Relaxed structures from a DFT study of Ga on As's site near the interface of HfO2 on GaAs(110)

They can include metastable forms and reference structures, such as a clean host or a free molecule. Learned potentials proposed many of the starting structures, and made any amorphous part.

A periodic cell (As47Ga49H4Hf39O78, charge +2, net moment 2 μB), relaxed in r2SCAN:
217
Lattice="11.3358 0 0 0 12.0234 0 -0.0142 0.5917 27.5038" pbc="T T T"
Ga 8.19 2.281 0.088
As 1.243 0.114 0.305
As 6.883 4.38 0.289
Ga 2.818 2.051 0.425
As 1.323 4.043 0.439
Ga 8.686 10.371 0.47
Ga 8.493 6.165 0.62
As 7.327 8.321 0.646
Ga 2.641 10.152 0.564
As 1.28 8.084 0.727
Ga 2.616 6.037 0.796
Ga 5.817 0.196 2.168
As 9.806 2.187 2.189
Ga 0.008 0.24 2.392
As 4.291 2.137 2.411
Ga 11.298 4.096 2.442
Ga 5.652 4.191 2.406
As 4.3 10.249 2.366
As 4.31 6.225 2.502
Ga 5.695 8.25 2.491
As 9.945 6.151 2.558
As 9.95 10.265 2.556
Ga 11.243 8.212 2.69
As 7.069 0.193 4.336
Ga 8.505 2.178 4.28
As 1.427 0.225 4.423
Ga 2.906 2.173 4.416
As 1.464 4.18 4.397
As 7.075 4.17 4.415
Ga 2.86 10.252 4.381
Ga 2.858 6.207 4.484
Ga 8.471 6.17 4.489
As 7.1 8.211 4.489
Ga 8.482 10.233 4.493
As 1.448 8.233 4.561
Ga 5.635 0.209 6.307
As 9.948 2.203 6.298
Ga 0.049 4.206 6.387
Ga 5.688 4.194 6.429
As 4.248 10.222 6.427
Ga 0.036 0.205 6.452
As 4.253 2.215 6.466
As 4.278 6.212 6.486
As 9.933 6.202 6.458
Ga 0.017 8.199 6.546
Ga 5.683 8.223 6.465
As 9.919 10.244 6.496
Ga 7.13 0.178 8.321
Ga 8.605 2.27 8.336
As 1.461 4.208 8.381
As 7.082 4.2 8.445
Ga 2.841 10.225 8.444
As 1.414 0.193 8.49
Ga 2.842 2.173 8.464
Ga 2.88 6.199 8.499
Ga 8.546 6.191 8.465
As 1.446 8.204 8.521
As 7.094 8.214 8.477
Ga 8.618 10.117 8.567
As 9.998 2.212 10.344
Ga 0.093 4.212 10.378
Ga 5.628 12.138 10.423
As 4.265 2.156 10.452
Ga 5.65 4.181 10.452
As 4.266 6.208 10.523
As 9.939 6.179 10.465
Ga 5.665 8.22 10.473
As 4.183 10.186 10.482
As 10.026 10.169 10.547
Ga 0.084 8.117 10.553
Ga 0.054 12.217 10.552
As 7.298 12.192 12.191
Ga 8.508 2.296 12.256
As 1.555 4.171 12.328
As 7.04 4.204 12.439
Ga 8.4 6.217 12.38
As 7.039 8.233 12.465
Ga 8.583 10.116 12.538
Ga 2.725 10.196 12.539
Ga 2.927 2.115 12.607
As 1.46 8.102 12.59
Ga 3.001 6.136 12.666
As 1.372 12.232 12.654
Ga 5.677 12.071 13.944
As 10.024 2.344 14.192
Ga 0.013 4.493 14.157
As 9.686 6.229 14.414
Ga 11.176 8.187 14.442
As 4.176 10.208 14.416
As 4.386 2.066 14.542
Ga 5.715 4.175 14.538
Ga 5.669 8.228 14.524
As 9.8 10.193 14.687
Ga 11.112 12.236 14.657
As 4.312 6.183 14.754
H 8.983 2.435 15.286
O 1.193 5.08 15.407
O 6.513 11.68 15.581
H 6.626 8.467 15.728
O 7.028 4.133 15.95
O 0.401 8.029 16.319
O 0.075 0.734 16.513
Hf 4.369 11.933 16.639
Hf 8.329 5.636 16.756
Hf 1.556 6.258 16.846
O 8.662 7.891 17.213
O 9.053 3.832 17.318
O 3.073 1.21 17.446
O 6.523 6.306 17.432
Hf 10.241 9.066 17.356
Hf 7.245 11.627 17.384
O 5.848 1.202 17.456
O 2.736 10.764 17.482
Hf 6.92 2.878 17.623
O 3.228 7.494 17.628
O 8.523 1.325 17.679
Hf 10.383 2.352 17.674
O 2.879 4.927 17.72
O 5.083 3.791 17.841
O 5.375 10.52 17.77
O 8.984 10.666 17.812
O 0.197 5.526 18.024
Hf 4.633 5.947 18.026
Hf 1.291 12.2 18.065
O 1.076 2.472 18.208
Hf 3.202 3.028 18.392
Hf 3.701 9.298 18.485
O 0.071 10.425 18.68
O 8.706 5.964 18.759
Hf 7.411 7.585 18.942
O 10.804 0.939 19.139
O 10.634 7.94 19.058
O 5.271 7.771 19.234
O 7.247 11.803 19.485
Hf 10.543 5.931 19.648
Hf 9.32 11.698 19.617
O 7.152 3.228 19.658
O 10.414 3.467 19.679
O 2.153 9.072 19.865
O 7.701 9.292 19.885
O 1.932 0.683 19.983
O 4.339 2.148 20.038
O 4.915 5.236 19.982
O 2.245 3.755 20.059
O 4.202 10.377 20.219
Hf 0.165 9.158 20.383
Hf 0.717 2.413 20.452
Hf 6.275 10.49 20.651
O 7.242 6.834 20.834
Hf 8.77 3.399 20.937
O 8.927 1.256 20.98
Hf 5.525 3.456 20.97
O 0.667 6.392 21.038
O 10.134 10.606 21.094
Hf 3.489 0.592 21.246
O 9.406 5.288 21.233
Hf 5.252 6.797 21.275
O 3.282 7.071 21.453
Hf 2.26 5.169 21.563
O 5.424 12.115 21.615
O 10.042 8.041 21.687
Hf 3.124 9.168 21.746
O 5.289 8.83 21.881
O 0.158 1.282 22.097
O 0.882 3.701 22.123
O 7.211 4.343 22.119
O 4.105 4.288 22.245
O 1.138 8.924 22.241
O 7.531 10.859 22.343
O 2.888 1.873 22.587
Hf 8.176 6.267 22.583
O 3.055 11.065 22.577
O 5.928 2.322 22.715
Hf 9.191 9.579 22.743
Hf 9.658 0.899 22.874
O 9.313 2.995 22.863
Hf 0.196 7.251 23.066
O 5.865 6.508 23.191
O 7.74 8.268 23.343
O 1.771 5.895 23.385
Hf 6.255 12.275 23.411
O 9.989 6.054 23.621
Hf 0.936 2.422 23.757
O 10.027 11.144 23.807
Hf 5.803 8.657 23.918
O 3.531 8.815 23.94
Hf 4.216 3.048 23.963
Hf 7.582 3.188 24.007
O 7.903 1.142 24.062
O 10.247 8.601 24.188
O 5.532 10.608 24.312
O 4.586 0.965 24.498
O 7.806 5.326 24.485
O 10.703 1.454 24.625
Hf 3.409 11.397 24.564
O 1.711 12.448 24.679
O 2.42 3.217 24.849
O 3.996 5.053 24.786
O 0.177 4.225 24.906
O 5.909 3.539 25.025
Hf 5.807 5.692 25.193
O 0.877 7.278 25.177
Hf 2.025 5.258 25.287
O 0.953 9.875 25.341
Hf 9.807 5.091 25.378
Hf 11.292 11.674 25.397
O 5.681 7.63 25.572
Hf 2.552 8.541 25.657
O 8.804 3.376 25.797
Hf 10.727 8.576 26.085
O 3.409 10.316 26.319
O 3.106 6.777 26.434
O 9.731 6.784 26.576
O 10.001 10.434 26.612
H 3.885 2.617 26.803
H 6.405 8.873 26.959
As 7.03 0.709 27.5

A periodic cell (As47Ga49H4Hf39O78, net moment 2 μB), relaxed in r2SCAN:
217
Lattice="11.3358 0 0 0 12.0234 0 -0.0142 0.5917 27.5038" pbc="T T T"
As 7.055 0.119 0.005
Ga 8.214 2.277 0.111
As 1.251 0.112 0.304
As 6.894 4.376 0.286
Ga 2.834 2.053 0.438
As 1.325 4.045 0.434
Ga 8.698 10.379 0.487
Ga 8.498 6.166 0.628
As 7.341 8.326 0.65
Ga 2.659 10.158 0.575
As 1.29 8.085 0.719
Ga 2.626 6.034 0.801
Ga 5.848 0.194 2.207
As 9.812 2.182 2.205
Ga 0.019 0.238 2.405
As 4.302 2.127 2.421
Ga 5.664 4.183 2.42
As 4.311 10.249 2.374
Ga 11.309 4.09 2.462
As 4.327 6.22 2.497
Ga 5.705 8.25 2.503
As 9.945 6.142 2.562
As 9.96 10.26 2.563
Ga 11.246 8.202 2.696
Ga 8.522 2.167 4.326
As 1.433 0.219 4.43
As 7.069 0.184 4.382
Ga 2.921 2.165 4.445
As 1.482 4.175 4.403
As 7.078 4.154 4.428
Ga 2.852 10.237 4.392
Ga 2.873 6.198 4.486
Ga 8.469 6.163 4.509
As 7.103 8.208 4.501
Ga 8.492 10.236 4.514
As 1.456 8.208 4.553
As 9.958 2.23 6.335
Ga 5.637 0.144 6.394
Ga 0.051 4.203 6.386
As 4.218 10.188 6.429
Ga 0.015 0.217 6.455
As 4.27 2.179 6.49
Ga 5.697 4.172 6.465
As 4.284 6.186 6.492
As 9.932 6.194 6.469
Ga 0.008 8.2 6.534
Ga 5.672 8.208 6.484
As 9.937 10.224 6.499
Ga 8.539 2.153 8.349
Ga 7.144 0.212 8.382
As 1.457 4.207 8.388
As 1.404 0.189 8.492
Ga 2.834 2.177 8.48
As 7.115 4.181 8.456
Ga 2.873 6.196 8.505
Ga 8.506 6.188 8.467
As 1.432 8.182 8.516
As 7.089 8.207 8.483
Ga 2.814 10.209 8.455
Ga 8.547 10.166 8.529
As 10.002 2.243 10.333
Ga 5.596 12.131 10.301
Ga 0.083 4.218 10.388
Ga 5.64 4.168 10.431
As 4.233 2.154 10.485
As 4.263 6.199 10.533
As 9.929 6.183 10.46
Ga 0.058 8.136 10.546
Ga 5.641 8.229 10.465
As 4.147 10.18 10.497
As 10.009 10.168 10.519
Ga 0.019 12.233 10.547
Ga 8.498 2.276 12.227
As 7.263 12.185 12.155
As 1.533 4.182 12.349
As 7.031 4.191 12.434
Ga 8.381 6.214 12.363
As 7.026 8.235 12.461
Ga 8.566 10.133 12.498
Ga 2.711 10.197 12.526
Ga 2.906 2.132 12.596
As 1.448 8.1 12.591
As 1.361 12.233 12.649
Ga 2.986 6.142 12.672
Ga 5.677 12.098 13.917
As 9.999 2.332 14.199
Ga 11.315 4.49 14.157
As 9.661 6.235 14.415
Ga 11.163 8.188 14.425
As 4.164 10.229 14.414
Ga 5.704 4.165 14.523
Ga 5.66 8.249 14.52
As 4.358 2.063 14.559
Ga 11.115 12.229 14.631
As 9.786 10.192 14.684
As 4.313 6.186 14.771
H 8.948 2.396 15.288
O 1.152 5.049 15.437
O 6.503 11.695 15.579
H 6.609 8.488 15.736
O 7.025 4.131 15.957
O 0.4 8.02 16.32
O 0.078 0.73 16.515
Hf 4.37 11.944 16.612
Hf 8.328 5.623 16.739
Hf 1.558 6.258 16.829
O 8.661 7.904 17.216
O 9.067 3.83 17.311
Hf 10.24 9.076 17.331
O 6.53 6.31 17.432
Hf 7.235 11.621 17.373
O 3.081 1.206 17.463
O 5.856 1.204 17.462
O 2.735 10.766 17.477
Hf 10.39 2.341 17.645
Hf 6.924 2.876 17.619
O 3.232 7.502 17.63
O 8.531 1.321 17.691
O 2.886 4.929 17.716
O 5.091 3.792 17.849
O 5.377 10.523 17.764
O 8.98 10.668 17.817
Hf 4.635 5.956 18.006
O 0.229 5.541 18.052
Hf 1.296 12.202 18.059
O 1.081 2.478 18.205
Hf 3.21 3.033 18.385
Hf 3.707 9.309 18.472
O 8.714 5.963 18.749
O 0.074 10.432 18.672
Hf 7.421 7.584 18.93
O 10.81 0.947 19.136
O 10.631 7.952 19.056
O 5.277 7.774 19.23
O 7.246 11.806 19.486
Hf 10.545 5.946 19.647
Hf 9.319 11.71 19.603
O 7.158 3.234 19.657
O 10.419 3.475 19.68
O 2.156 9.081 19.861
O 7.697 9.29 19.886
O 1.933 0.683 19.985
O 4.346 2.15 20.04
O 4.917 5.24 19.979
O 2.255 3.756 20.057
O 4.206 10.38 20.214
Hf 0.719 2.42 20.439
Hf 0.165 9.169 20.371
Hf 6.28 10.492 20.646
O 7.25 6.833 20.829
Hf 8.777 3.404 20.932
O 8.927 1.263 20.977
Hf 5.53 3.463 20.967
O 0.671 6.395 21.044
O 10.131 10.615 21.086
Hf 3.492 0.597 21.242
O 9.409 5.295 21.234
Hf 5.259 6.804 21.263
O 3.287 7.074 21.45
Hf 2.264 5.173 21.56
O 5.424 12.113 21.617
O 10.045 8.047 21.684
Hf 3.125 9.172 21.739
O 5.291 8.835 21.878
O 0.162 1.287 22.088
O 0.887 3.705 22.116
O 7.217 4.345 22.12
O 4.108 4.288 22.245
O 1.14 8.928 22.233
O 7.537 10.864 22.34
O 2.892 1.875 22.584
Hf 8.178 6.27 22.582
O 3.056 11.066 22.57
O 5.932 2.322 22.71
Hf 9.196 9.583 22.74
Hf 9.665 0.899 22.867
O 9.322 2.997 22.857
Hf 0.202 7.255 23.066
O 5.87 6.511 23.183
O 7.742 8.274 23.34
O 1.779 5.896 23.384
Hf 6.259 12.278 23.409
O 9.993 6.06 23.621
Hf 0.941 2.426 23.749
O 10.032 11.147 23.802
Hf 5.801 8.654 23.915
O 3.533 8.821 23.94
Hf 4.223 3.048 23.962
Hf 7.597 3.189 24.01
O 7.911 1.143 24.054
O 10.254 8.606 24.185
O 5.537 10.608 24.305
O 4.589 0.963 24.493
O 7.811 5.332 24.485
O 10.71 1.455 24.618
Hf 3.411 11.392 24.56
O 1.718 12.452 24.669
O 2.424 3.221 24.838
O 4.006 5.049 24.789
O 0.181 4.228 24.897
O 5.919 3.536 25.019
Hf 5.818 5.689 25.201
O 0.883 7.282 25.17
Hf 2.032 5.258 25.292
O 0.962 9.882 25.329
Hf 9.814 5.095 25.381
Hf 11.303 11.678 25.401
O 5.685 7.628 25.568
Hf 2.554 8.544 25.666
O 8.814 3.378 25.787
Hf 10.733 8.582 26.089
O 3.419 10.319 26.313
O 3.113 6.775 26.425
O 9.739 6.791 26.57
O 10.013 10.438 26.605
H 3.881 2.627 26.794
H 6.421 8.894 26.962

A periodic cell (As47Ga49H4Hf39O78, charge -2), relaxed in r2SCAN:
217
Lattice="11.3358 0 0 0 12.0234 0 -0.0142 0.5917 27.5038" pbc="T T T"
Ga 8.231 2.269 0.122
As 1.248 0.111 0.3
As 6.896 4.369 0.281
Ga 2.834 2.059 0.44
As 1.31 4.054 0.419
Ga 8.694 10.393 0.488
Ga 8.481 6.177 0.625
As 7.331 8.34 0.648
Ga 2.664 10.16 0.585
As 1.29 8.084 0.708
Ga 2.629 6.032 0.803
Ga 5.87 0.19 2.166
As 9.809 2.183 2.199
Ga 0.016 0.233 2.411
As 4.294 2.116 2.414
Ga 5.66 4.17 2.428
As 4.308 10.255 2.374
Ga 11.29 4.103 2.46
As 4.328 6.211 2.496
Ga 5.698 8.254 2.52
As 9.919 6.148 2.557
As 9.95 10.259 2.559
Ga 11.234 8.201 2.695
As 7.042 0.174 4.32
Ga 8.507 2.141 4.332
As 1.424 0.217 4.427
As 7.07 4.142 4.436
As 1.455 4.172 4.391
Ga 2.847 10.231 4.416
Ga 2.901 2.174 4.453
Ga 2.862 6.188 4.489
Ga 8.452 6.16 4.528
As 1.459 8.193 4.532
As 7.093 8.21 4.514
Ga 8.489 10.247 4.533
Ga 5.733 0.173 6.434
As 9.925 2.201 6.354
Ga 0.018 4.175 6.389
As 4.229 10.226 6.416
Ga 11.326 0.19 6.456
As 4.251 2.155 6.461
Ga 5.663 4.152 6.478
As 4.277 6.185 6.491
As 9.923 6.18 6.48
Ga 0.008 8.194 6.518
Ga 5.651 8.229 6.51
As 9.945 10.181 6.507
Ga 8.451 2.102 8.371
As 1.444 4.19 8.39
Ga 7.109 12.176 8.357
Ga 2.84 2.169 8.479
As 7.102 4.171 8.46
Ga 2.855 6.19 8.507
Ga 8.454 6.191 8.468
As 1.435 8.181 8.514
As 7.104 8.217 8.482
Ga 2.831 10.211 8.455
Ga 8.493 10.27 8.528
As 1.397 12.205 8.491
Ga 5.675 12.195 10.242
As 9.981 2.222 10.336
Ga 0.055 4.2 10.387
Ga 5.612 4.163 10.426
Ga 5.628 8.255 10.443
As 4.209 2.152 10.518
As 4.26 6.209 10.541
As 9.919 6.175 10.452
As 10.012 10.135 10.518
As 4.171 10.23 10.502
Ga -0.003 12.209 10.544
Ga 0.055 8.136 10.551
Ga 8.495 2.256 12.244
As 7.256 12.183 12.209
As 1.505 4.187 12.364
As 7.027 4.182 12.433
Ga 8.368 6.215 12.351
As 7.015 8.239 12.459
Ga 8.565 10.139 12.482
Ga 2.722 10.19 12.496
Ga 2.888 2.147 12.59
As 1.454 8.091 12.603
As 1.366 12.228 12.645
Ga 2.976 6.137 12.675
Ga 5.674 12.106 13.93
As 10.004 2.327 14.23
Ga 11.294 4.495 14.165
As 9.644 6.245 14.423
Ga 11.167 8.188 14.422
As 4.144 10.234 14.424
Ga 5.701 4.153 14.515
Ga 5.657 8.26 14.52
As 4.335 2.065 14.583
Ga 11.137 12.217 14.611
As 9.792 10.189 14.701
As 4.318 6.181 14.79
H 8.946 2.359 15.315
O 1.13 5.034 15.46
O 6.473 11.68 15.618
H 6.591 8.496 15.753
O 7.033 4.128 15.967
O 0.409 8.009 16.334
O 0.093 0.718 16.525
Hf 4.38 11.938 16.604
Hf 8.334 5.611 16.73
Hf 1.568 6.259 16.823
O 8.666 7.919 17.225
O 9.083 3.827 17.316
Hf 10.247 9.085 17.317
O 6.542 6.312 17.437
Hf 7.234 11.617 17.392
O 3.098 1.195 17.488
O 5.871 1.207 17.481
O 2.739 10.76 17.483
Hf 10.406 2.331 17.617
Hf 6.937 2.876 17.623
O 3.24 7.505 17.64
O 8.546 1.316 17.707
O 2.898 4.926 17.715
O 5.384 10.523 17.796
O 8.984 10.67 17.834
O 5.106 3.792 17.86
Hf 4.642 5.96 17.992
O 0.262 5.548 18.077
Hf 1.31 12.201 18.061
O 1.093 2.484 18.203
Hf 3.225 3.033 18.382
Hf 3.714 9.311 18.477
O 8.729 5.965 18.744
O 0.079 10.439 18.677
Hf 7.433 7.583 18.923
O 10.825 0.959 19.136
O 10.638 7.957 19.059
O 5.287 7.775 19.231
O 7.256 11.812 19.504
Hf 10.554 5.954 19.648
Hf 9.334 11.723 19.599
O 7.168 3.239 19.663
O 10.433 3.487 19.687
O 2.159 9.082 19.866
O 7.694 9.286 19.894
O 1.939 0.684 19.993
O 4.358 2.148 20.048
O 4.924 5.242 19.981
O 2.272 3.756 20.057
O 4.205 10.383 20.225
Hf 0.728 2.427 20.43
Hf 0.169 9.174 20.369
Hf 6.284 10.492 20.649
O 7.26 6.831 20.827
Hf 8.792 3.41 20.931
O 8.937 1.27 20.976
Hf 5.539 3.466 20.969
O 0.678 6.397 21.052
O 10.135 10.623 21.088
Hf 3.498 0.598 21.245
O 9.415 5.303 21.238
Hf 5.269 6.809 21.255
O 3.295 7.077 21.449
Hf 2.275 5.176 21.56
O 5.427 12.108 21.629
O 10.051 8.052 21.684
Hf 3.129 9.173 21.744
O 5.296 8.838 21.878
O 0.171 1.293 22.083
O 0.897 3.71 22.112
O 7.228 4.345 22.125
O 4.115 4.288 22.249
O 1.144 8.931 22.235
O 7.54 10.863 22.346
O 2.899 1.877 22.585
Hf 8.182 6.273 22.585
O 3.055 11.067 22.574
O 5.936 2.321 22.708
Hf 9.203 9.585 22.742
Hf 9.676 0.899 22.863
O 9.338 3.001 22.854
Hf 0.209 7.257 23.068
O 5.878 6.512 23.178
O 7.747 8.277 23.342
O 1.792 5.9 23.383
Hf 6.265 12.278 23.417
O 9.998 6.064 23.623
Hf 0.946 2.431 23.745
O 10.036 11.15 23.801
Hf 5.803 8.649 23.917
O 3.538 8.818 23.94
O 7.923 1.146 24.041
Hf 4.233 3.048 23.965
Hf 7.616 3.192 24.013
O 10.264 8.61 24.182
O 5.541 10.604 24.305
O 4.592 0.962 24.494
O 7.818 5.338 24.487
O 10.717 1.456 24.613
Hf 3.411 11.392 24.564
O 1.725 12.46 24.665
O 2.429 3.226 24.828
O 4.019 5.044 24.797
O 0.188 4.23 24.884
O 5.933 3.532 25.014
Hf 5.831 5.683 25.216
O 0.888 7.284 25.165
Hf 2.042 5.26 25.296
O 0.97 9.89 25.316
Hf 9.827 5.1 25.387
Hf 11.312 11.682 25.409
O 5.694 7.623 25.566
Hf 2.553 8.547 25.675
O 8.83 3.383 25.774
Hf 10.735 8.586 26.094
O 3.427 10.321 26.309
O 3.121 6.777 26.417
O 9.738 6.803 26.563
O 10.02 10.439 26.596
H 3.864 2.635 26.774
H 6.405 8.932 26.965
As 7.047 0.713 27.442

A periodic cell (As47Ga49H4Hf39O78, charge -1, net moment 1 μB), relaxed in r2SCAN:
217
Lattice="11.3358 0 0 0 12.0234 0 -0.0142 0.5917 27.5038" pbc="T T T"
Ga 8.214 2.279 0.118
As 1.239 0.118 0.302
As 6.884 4.378 0.285
Ga 2.821 2.066 0.435
As 1.303 4.06 0.423
Ga 8.684 10.397 0.489
Ga 8.473 6.184 0.622
As 7.321 8.346 0.647
Ga 2.653 10.165 0.581
As 1.281 8.092 0.716
Ga 2.618 6.04 0.804
Ga 5.851 0.206 2.174
As 9.802 2.195 2.196
Ga 0.005 0.245 2.407
As 4.283 2.132 2.409
Ga 5.646 4.188 2.424
As 4.298 10.265 2.373
Ga 11.281 4.117 2.455
As 4.314 6.231 2.502
Ga 5.691 8.267 2.513
As 9.914 6.163 2.555
As 9.94 10.273 2.567
Ga 11.226 8.215 2.696
As 7.035 0.195 4.331
Ga 8.502 2.161 4.319
As 1.414 0.23 4.426
Ga 2.886 2.193 4.434
As 1.452 4.196 4.385
As 7.066 4.16 4.428
Ga 2.839 10.248 4.407
Ga 2.851 6.216 4.493
Ga 8.45 6.174 4.518
As 7.089 8.222 4.509
Ga 8.47 10.263 4.53
As 1.433 8.225 4.553
As 9.944 2.233 6.329
Ga 5.692 0.205 6.419
As 4.236 2.186 6.442
Ga 0.036 4.205 6.384
As 4.226 10.238 6.41
Ga 11.33 0.215 6.456
Ga 5.668 4.17 6.464
As 4.278 6.203 6.49
As 9.923 6.201 6.473
Ga 5.652 8.244 6.496
Ga 11.315 8.226 6.541
As 9.894 10.24 6.536
Ga 7.123 0.193 8.317
Ga 8.514 2.124 8.342
As 1.455 4.197 8.387
As 7.111 4.17 8.445
Ga 2.829 10.216 8.441
As 1.402 0.188 8.489
Ga 2.848 2.169 8.463
Ga 2.862 6.195 8.501
Ga 8.482 6.188 8.467
As 1.432 8.19 8.514
As 7.093 8.212 8.486
Ga 8.503 10.225 8.617
As 9.997 2.229 10.33
Ga 5.699 12.083 10.301
Ga 5.639 4.147 10.42
Ga 0.077 4.204 10.387
As 4.269 2.108 10.464
As 4.264 6.182 10.532
As 9.929 6.173 10.456
Ga 5.638 8.215 10.458
As 4.165 10.179 10.493
Ga 0.02 12.223 10.548
Ga 0.067 8.126 10.552
As 10.029 10.147 10.553
Ga 8.509 2.264 12.236
As 7.283 12.174 12.213
As 1.544 4.163 12.345
As 7.036 4.179 12.431
Ga 8.385 6.207 12.361
As 7.028 8.227 12.465
Ga 8.579 10.123 12.519
Ga 2.728 10.181 12.514
Ga 2.935 2.114 12.568
As 1.463 8.081 12.597
As 1.381 12.222 12.643
Ga 2.994 6.124 12.673
Ga 5.682 12.091 13.933
As 10.019 2.321 14.211
Ga -0.004 4.475 14.156
As 9.672 6.221 14.417
Ga 11.179 8.175 14.427
As 4.162 10.22 14.422
Ga 5.712 4.15 14.518
Ga 5.667 8.243 14.523
As 4.355 2.056 14.567
Ga 11.144 12.218 14.623
As 9.812 10.182 14.703
As 4.324 6.173 14.78
H 8.971 2.371 15.304
O 1.158 5.035 15.446
O 6.492 11.675 15.606
H 6.607 8.483 15.748
O 7.036 4.123 15.962
O 0.411 8.006 16.331
O 0.092 0.722 16.522
Hf 4.379 11.934 16.613
Hf 8.338 5.613 16.736
Hf 1.569 6.252 16.829
O 8.67 7.904 17.22
O 9.079 3.824 17.315
Hf 10.249 9.075 17.327
O 6.541 6.305 17.435
Hf 7.239 11.614 17.39
O 3.093 1.197 17.475
O 5.867 1.201 17.472
O 2.741 10.758 17.481
Hf 10.402 2.333 17.636
Hf 6.933 2.872 17.623
O 3.24 7.498 17.634
O 8.542 1.314 17.702
O 2.896 4.923 17.722
O 5.383 10.519 17.786
O 8.985 10.663 17.829
O 5.102 3.787 17.853
Hf 4.643 5.953 18.001
O 0.245 5.537 18.062
Hf 1.307 12.197 18.063
O 1.091 2.478 18.207
Hf 3.22 3.028 18.388
Hf 3.713 9.303 18.478
O 8.724 5.959 18.748
O 0.081 10.43 18.676
Hf 7.43 7.579 18.928
O 10.821 0.948 19.138
O 10.637 7.948 19.06
O 5.284 7.77 19.23
O 7.254 11.807 19.5
Hf 10.553 5.943 19.648
Hf 9.329 11.714 19.605
O 7.165 3.233 19.662
O 10.428 3.476 19.684
O 2.16 9.076 19.865
O 7.694 9.284 19.89
O 1.939 0.681 19.991
O 4.354 2.147 20.046
O 4.925 5.237 19.98
O 2.266 3.754 20.061
O 4.206 10.377 20.222
Hf 0.727 2.421 20.438
Hf 0.169 9.166 20.373
Hf 6.282 10.489 20.651
O 7.256 6.829 20.829
Hf 8.786 3.406 20.933
O 8.934 1.264 20.977
Hf 5.537 3.462 20.971
O 0.676 6.396 21.048
O 10.135 10.615 21.088
Hf 3.496 0.596 21.247
O 9.414 5.297 21.238
Hf 5.265 6.802 21.262
O 3.293 7.073 21.45
Hf 2.269 5.173 21.562
O 5.426 12.108 21.625
O 10.048 8.048 21.687
Hf 3.129 9.17 21.744
O 5.295 8.833 21.88
O 0.167 1.289 22.088
O 0.89 3.708 22.115
O 7.224 4.344 22.124
O 4.113 4.289 22.248
O 1.143 8.928 22.236
O 7.538 10.862 22.345
O 2.895 1.877 22.585
Hf 8.181 6.271 22.585
O 3.055 11.065 22.574
O 5.933 2.321 22.711
Hf 9.199 9.583 22.744
Hf 9.67 0.898 22.867
O 9.33 2.998 22.857
Hf 0.204 7.256 23.07
O 5.875 6.51 23.182
O 7.745 8.275 23.342
O 1.784 5.899 23.385
Hf 6.261 12.277 23.416
O 9.995 6.061 23.624
Hf 0.94 2.431 23.75
O 10.032 11.149 23.803
Hf 5.802 8.651 23.918
O 3.534 8.817 23.942
O 7.917 1.145 24.048
Hf 4.227 3.05 23.965
Hf 7.607 3.191 24.015
O 10.258 8.609 24.185
O 5.537 10.605 24.306
O 4.589 0.964 24.494
O 7.815 5.335 24.487
O 10.71 1.456 24.617
Hf 3.408 11.394 24.564
O 1.719 12.458 24.669
O 2.424 3.226 24.831
O 4.011 5.048 24.797
O 0.182 4.229 24.891
O 5.925 3.535 25.017
Hf 5.824 5.686 25.211
O 0.882 7.284 25.17
Hf 2.035 5.261 25.296
O 0.961 9.888 25.324
Hf 9.82 5.1 25.389
Hf 11.304 11.682 25.409
O 5.69 7.625 25.568
Hf 2.549 8.548 25.672
O 8.82 3.384 25.784
Hf 10.728 8.588 26.095
O 3.417 10.323 26.312
O 3.114 6.781 26.424
O 9.729 6.804 26.566
O 10.01 10.442 26.604
H 3.858 2.638 26.778
H 6.394 8.937 26.965
As 7.033 0.72 27.461
